DFT results

r²SCAN gives Hf3NiPd3As4 in #6 (at 300 K) (remark: metallic, and in good metals electrons carry most of the heat; the lattice part leaves out scattering by electrons, so may be too high) a lattice contribution to the thermal conductivity along a within one grain of size 100 nm of 1.4 W/(m K), a lattice thermal conductivity κL of an individual 100 nm crystallite along the b axis of 2.3 W/(m K) and an intragranular κ_lat along the c axis (grain size 100 nm) of 1.9 W/(m K). r2SCAN+U predicts that Sr5Mn5O13 in #83 (at 600 K) has a lattice contribution to the thermal conductivity along a within one grain of size 100 nm of 1.8 W/(m K), a lattice thermal conductivity κL of an individual 100 nm crystallite along the b axis of 1.8 W/(m K) and an intragranular κ_lat along the c axis (grain size 100 nm) of 2.7 W/(m K). r2SCAN+rVV10 gives ytterbium oxychloride in #166 (at 300 K) a lattice contribution to the thermal conductivity along a within one grain of size 100 nm of 12 W/(m K), a lattice thermal conductivity κL of an individual 100 nm crystallite along the b axis of 12 W/(m K) and an intragranular κ_lat along the c axis (grain size 100 nm) of 0.54 W/(m K). r²SCAN gives ZnBeS2 in Cm (at 600 K) a lattice contribution to the thermal conductivity along a within one grain of size 100 nm of 3.5 W/(m K), a lattice thermal conductivity κL of an individual 100 nm crystallite along the b axis of 6.4 W/(m K) and an intragranular κ_lat along the c axis (grain size 100 nm) of 3.8 W/(m K). r²SCAN predicts that orthorhombic perovskite NdRhO3 (at 300 K) has a lattice contribution to the thermal conductivity along a within one grain of size 100 nm of 5.7 W/(m K), a lattice thermal conductivity κL of an individual 100 nm crystallite along the b axis of 5.2 W/(m K) and an intragranular κ_lat along the c axis (grain size 100 nm) of 4.9 W/(m K). r2SCAN+U predicts that melilite-type Ba2CoSi2O7 (at 300 K) has a lattice contribution to the thermal conductivity along a within one grain of size 100 nm of 1.9 W/(m K), a lattice thermal conductivity κL of an individual 100 nm crystallite along the b axis of 1.9 W/(m K) and an intragranular κ_lat along the c axis (grain size 100 nm) of 1.7 W/(m K). r2SCAN+U gives MnInCrO4 in #74 (at 300 K) a lattice contribution to the thermal conductivity along a within one grain of size 100 nm of 9.8 W/(m K), a lattice thermal conductivity κL of an individual 100 nm crystallite along the b axis of 9.1 W/(m K) and an intragranular κ_lat along the c axis (grain size 100 nm) of 7.8 W/(m K). r²SCAN gives Gd3AlO6 in #36 (at 600 K) a lattice contribution to the thermal conductivity along a within one grain of size 100 nm of 1.9 W/(m K), a lattice thermal conductivity κL of an individual 100 nm crystallite along the b axis of 1.7 W/(m K) and an intragranular κ_lat along the c axis (grain size 100 nm) of 2.5 W/(m K). r²SCAN predicts that CaMn2Bi2 in #11 (at 300 K) has a lattice contribution to the thermal conductivity along a within one grain of size 100 nm of 0.81 W/(m K), a lattice thermal conductivity κL of an individual 100 nm crystallite along the b axis of 1.1 W/(m K) and an intragranular κ_lat along the c axis (grain size 100 nm) of 0.83 W/(m K). r2SCAN+rVV10 predicts that Sr4TeSe3 in #13 (at 300 K) has a lattice contribution to the thermal conductivity along a within one grain of size 100 nm of 4.2 W/(m K), a lattice thermal conductivity κL of an individual 100 nm crystallite along the b axis of 3.8 W/(m K) and an intragranular κ_lat along the c axis (grain size 100 nm) of 4.2 W/(m K). r²SCAN gives Y2Cu2O5 in Pnma (at 300 K) a lattice contribution to the thermal conductivity along a within one grain of size 100 nm of 3.7 W/(m K), a lattice thermal conductivity κL of an individual 100 nm crystallite along the b axis of 3.9 W/(m K) and an intragranular κ_lat along the c axis (grain size 100 nm) of 3.5 W/(m K). r²SCAN gives AgRhGeS4 in Imma (at 300 K) a lattice contribution to the thermal conductivity along a within one grain of size 100 nm of 2.8 W/(m K), a lattice thermal conductivity κL of an individual 100 nm crystallite along the b axis of 3.2 W/(m K) and an intragranular κ_lat along the c axis (grain size 100 nm) of 2.6 W/(m K). r2SCAN+rVV10 predicts that MgGaAlTe4 in #82 (at 300 K) has a lattice contribution to the thermal conductivity along a within one grain of size 100 nm of 2.4 W/(m K), a lattice thermal conductivity κL of an individual 100 nm crystallite along the b axis of 2.4 W/(m K) and an intragranular κ_lat along the c axis (grain size 100 nm) of 3.2 W/(m K). r²SCAN predicts that AgScSi2O6 in #15 (at 600 K) has a lattice contribution to the thermal conductivity along a within one grain of size 100 nm of 1.6 W/(m K), a lattice thermal conductivity κL of an individual 100 nm crystallite along the b axis of 1.4 W/(m K) and an intragranular κ_lat along the c axis (grain size 100 nm) of 2.9 W/(m K). r²SCAN gives marcasite-type osmium diphosphide (at 300 K) a lattice contribution to the thermal conductivity along a within one grain of size 100 nm of 15 W/(m K), a lattice thermal conductivity κL of an individual 100 nm crystallite along the b axis of 16 W/(m K) and an intragranular κ_lat along the c axis (grain size 100 nm) of 18 W/(m K). r2SCAN+rVV10 gives AuAsO2 in #5 (at 600 K) a lattice contribution to the thermal conductivity along a within one grain of size 100 nm of 1.6 W/(m K), a lattice thermal conductivity κL of an individual 100 nm crystallite along the b axis of 0.83 W/(m K) and an intragranular κ_lat along the c axis (grain size 100 nm) of 0.62 W/(m K). r2SCAN+U gives 6H-perovskite Ba3NiRu2O9 (at 300 K) a lattice contribution to the thermal conductivity along a within one grain of size 100 nm of 2.9 W/(m K), a lattice thermal conductivity κL of an individual 100 nm crystallite along the b axis of 2.9 W/(m K) and an intragranular κ_lat along the c axis (grain size 100 nm) of 2.6 W/(m K). r2SCAN+rVV10 predicts that aluminum monotelluride in #194 (at 600 K) has a lattice contribution to the thermal conductivity along a within one grain of size 100 nm of 6.5 W/(m K), a lattice thermal conductivity κL of an individual 100 nm crystallite along the b axis of 6.5 W/(m K) and an intragranular κ_lat along the c axis (grain size 100 nm) of 0.50 W/(m K). r2SCAN+rVV10 predicts that YIn2AlS6 in #15 (at 600 K) has a lattice contribution to the thermal conductivity along a within one grain of size 100 nm of 0.74 W/(m K), a lattice thermal conductivity κL of an individual 100 nm crystallite along the b axis of 0.66 W/(m K) and an intragranular κ_lat along the c axis (grain size 100 nm) of 0.86 W/(m K). r²SCAN gives Ag2Zn2TeO6 in #12 (at 300 K) a lattice contribution to the thermal conductivity along a within one grain of size 100 nm of 3.3 W/(m K), a lattice thermal conductivity κL of an individual 100 nm crystallite along the b axis of 3.2 W/(m K) and an intragranular κ_lat along the c axis (grain size 100 nm) of 4.4 W/(m K). r2SCAN+rVV10 predicts that CuZn2GaTe4 in I-42m (at 300 K) has a lattice contribution to the thermal conductivity along a within one grain of size 100 nm of 5.5 W/(m K), a lattice thermal conductivity κL of an individual 100 nm crystallite along the b axis of 5.5 W/(m K) and an intragranular κ_lat along the c axis (grain size 100 nm) of 4.9 W/(m K). r²SCAN gives AgZn3(CO3)4 in #5 (at 600 K) a lattice contribution to the thermal conductivity along a within one grain of size 100 nm of 1.3 W/(m K), a lattice thermal conductivity κL of an individual 100 nm crystallite along the b axis of 1.2 W/(m K) and an intragranular κ_lat along the c axis (grain size 100 nm) of 1.5 W/(m K). r2SCAN+U gives Co5AlO8 in #166 (at 600 K) a lattice contribution to the thermal conductivity along a within one grain of size 100 nm of 13 W/(m K), a lattice thermal conductivity κL of an individual 100 nm crystallite along the b axis of 13 W/(m K) and an intragranular κ_lat along the c axis (grain size 100 nm) of 12 W/(m K). r2SCAN+rVV10 predicts that Zn2Sn2SbAs3 in #5 (at 600 K) has a lattice contribution to the thermal conductivity along a within one grain of size 100 nm of 3.2 W/(m K), a lattice thermal conductivity κL of an individual 100 nm crystallite along the b axis of 3.1 W/(m K) and an intragranular κ_lat along the c axis (grain size 100 nm) of 3.2 W/(m K).